Calculated properties

Task: estimate the PBE+U result for MnTa2O7 (#8).
Answer: calculated Eg sampled on the k-grid (possibly larger than the full-zone gap, set to 0 when less than 0.1 eV) 0.00 eV

Task: estimate the DFT-PBE result for Y2Mn3Ge5 (#72).
Answer: calculated Eg sampled on the k-grid (possibly larger than the full-zone gap, set to 0 when less than 0.1 eV) 0.00 eV

Q: What does PBE+U give for Ba3RuFeO6 (#167)?
A: The calculated Eg sampled on the k-grid (possibly larger than the full-zone gap, set to 0 when less than 0.1 eV) is 0.00 eV.

Q: What does DFT-r2SCAN give for Sr3InFeO6 (#167)?
A: The calculated Eg sampled on the k-grid (possibly larger than the full-zone gap, set to 0 when less than 0.1 eV) is 1.81 eV.

Q: What does DFT-r2SCAN give for CoWO3F (#14)?
A: The calculated Eg sampled on the k-grid (possibly larger than the full-zone gap, set to 0 when less than 0.1 eV) is 0.20 eV.

Q: What does DFT-r2SCAN give for LaCo2Bi2O7 (#36)?
A: The calculated Eg sampled on the k-grid (possibly larger than the full-zone gap, set to 0 when less than 0.1 eV) is 0.00 eV.

Task: estimate the PBE+U result for BaMn2Al2O6 (#121).
Answer: calculated Eg sampled on the k-grid (possibly larger than the full-zone gap, set to 0 when less than 0.1 eV) 1.01 eV

Task: estimate the DFT-PBE result for Er4CoCd (F-43m) (remark: 4f levels left out).
Answer: calculated Eg sampled on the k-grid (possibly larger than the full-zone gap, set to 0 when less than 0.1 eV) 0.00 eV

Q: What does DFT-r2SCAN give for Ag2MnV3O10 (#6)?
A: The calculated Eg sampled on the k-grid (possibly larger than the full-zone gap, set to 0 when less than 0.1 eV) is 0.00 eV.

Task: estimate the DFT-r2SCAN result for Cu4NiF7 (F-43m).
Answer: calculated Eg sampled on the k-grid (possibly larger than the full-zone gap, set to 0 when less than 0.1 eV) 0.00 eV

Task: estimate the PBE+U result for Mg3Mn3B4O12 (#146).
Answer: calculated Eg sampled on the k-grid (possibly larger than the full-zone gap, set to 0 when less than 0.1 eV) 2.91 eV

Task: estimate the PBE+U result for Ni2SeO4 (#91).
Answer: calculated Eg sampled on the k-grid (possibly larger than the full-zone gap, set to 0 when less than 0.1 eV) 1.70 eV